First-principles data

With rev-vdW-DF2, we obtain for the (10-10) KSnAs surface (space group #186) (14.2 Å thick film) (remark: doubtful: the cells may differ in a second way, such as a distortion that only some of them made, so their differences needn't come from the stated change) a surface energy σ of 0.68 J/m².
With SevenNet-0 (machine-learned potential), we obtain for the (100) Fe<sub>3</sub>Ni<sub>2</sub> surface (space group #12) (5.7 Å thick film) a surface energy σ of 1.46 J/m².
With PBEsol, we obtain for the (010) Cu<sub>2</sub>InAlO<sub>4</sub> surface (space group #12) (4.6 Å thick film) a surface energy σ of 1.09 J/m².
Calculations on the (110) surface plane of orthorhombic tridymite (silicon dioxide) (space group #20) (4.4 Å thick film) with SevenNet-0 (machine-learned potential) yield a surface energy σ of 0.54 J/m². Experimentally, SiO2 (amorphous) has a mean surface energy of 0.259 J/m² (296 K, surface in air, HF solution calorimetry).
With MACE-MPA-0 (machine-learned potential), we obtain for the (010) ordered Sn<sub>0.5</sub>Ge<sub>0.5</sub>O<sub>2</sub> surface (space group #14) (4.6 Å thick film) a surface energy σ of 0.91 J/m².
With PET-MAD-S 1.6 (machine-learned potential), we obtain for the (10-10) TaNb<sub>2</sub>C<sub>3</sub> surface (space group #164) (5.5 Å thick film) a surface energy σ of 3.47 J/m².
With PBE, we obtain for the (100) surface of HfTiB2 (space group Pmn21) (4.7 Å film) (remark: doubtful: it includes the strain energy of another functional's geometry) a surface energy σ of 2.88 J/m².
Calculations on the (11-20) surface of InGaAlN3 (space group P3m1) (8.2 Å film) with PBE+D3 (remark: doubtful: it includes the strain energy of another functional's geometry) yield a surface energy σ of 1.68 J/m².
Calculations on the (001) anatase hafnium dioxide surface (13.2 Å thick film) with MACE-MPA-0 (machine-learned potential) yield a surface energy σ of 1.23 J/m².
With PBE, we obtain for the (110) surface of RuIr (space group P4/mmm) (9.6 Å film) a surface energy σ of 3.11 J/m².
With r²SCAN, we obtain for the (110) IrCoAl<sub>2</sub> surface (space group #225) (4.1 Å thick film) a surface energy σ of 2.41 J/m².
Calculations on the (110) fluorite-type Al<sub>2</sub>Cu surface (8.2 Å thick film) with MACE-MPA-0 (machine-learned potential) yield a surface energy σ of 1.14 J/m².
Calculations on the (100) ordered In<sub>0.5</sub>Ga<sub>0.5</sub>S surface (space group #31) (7.6 Å thick film) with PBEsol yield a surface energy σ of 0.47 J/m².
Calculations on the (001) aluminum surface (4.0 Å thick film) with PBEsol (remark: doubtful: it includes the strain energy of another functional's geometry) yield a surface energy σ of 1.14 J/m². As measured, Al (fcc, Fm-3m) has a mean surface energy of 1.085 J/m² (polycrystal).
Calculations on the (100) surface plane of titania(B) (11.8 Å thick film) with LDA+U (remark: doubtful: it includes the strain energy of another functional's geometry) yield a surface energy σ of 1.11 J/m². Measurements on TiO2 (rutile, P42/mnm) find a mean surface energy of 2.2 J/m² (calorimetry).
With LDA+U, we obtain for the (001) TiGeO<sub>4</sub> surface (space group #88) (5.1 Å thick film) (remark: doubtful: it includes the strain energy of another functional's geometry) a surface energy σ of 0.93 J/m².